First-principles data

Crystal  Case  Functional  Remark  Median log10 gas permeability over 5 cells (mol·m⁻¹·s⁻¹·Pa⁻¹, dilute limit, 25 °C)  Median log10 gas permeability over 5 cells (mol·m⁻¹·s⁻¹·Pa⁻¹, dilute limit, 200 °C)  Median log10 gas permeability over 5 cells (mol·m⁻¹·s⁻¹·Pa⁻¹, dilute limit, 400 °C)  Median log10 gas permeability over 5 cells (mol·m⁻¹·s⁻¹·Pa⁻¹, dilute limit, 900 °C)
amorphous silicon oxycarbide with 9% C and no H (modelled as Si42C10O64)  one NO molecule  transition-state theory on rev-vdW-DF2 on r2SCAN+rVV10 geometries  not checked against measurements; the glass is a bond-switching model; the search can miss sites where the gas takes an electron or reacts; uncertain by an order of magnitude or more; a real film may be far more permeable; in some cells what the saddle joins is unconfirmed, or the top is approximate, as no saddle converged, or the barrier is only a lower bound for its path  -23.8  -20.7  -19.0  -17.2